Computed values

Q: What does r²SCAN on HSE06 geometries give for C_N-O_N in h-BN [P63/mmc, hexagonal] (at the measured lattice, charge +1, spin 1/2, about Cs symmetry)?
A: The total spin population on the B atoms is 0.11 electrons, the total spin population on the C atoms is 0.57 electrons, the total spin population on the N atoms is 0.31 electrons and the total spin population on the O atoms is 0.01 electrons.

Q: What does DD-PBE0 on HSE06 geometries give for B_Si-Ga_Si in 4H-SiC (4H polytype, charge -1, spin 1/2, on the hexagonal site of Si and the hexagonal site of Si, about C1 symmetry)?
A: The total spin population on the B atoms is 0.01 electrons, the total spin population on the C atoms is 0.88 electrons, the total spin population on the Ga atoms is 0.06 electrons and the total spin population on the Si atoms is 0.05 electrons.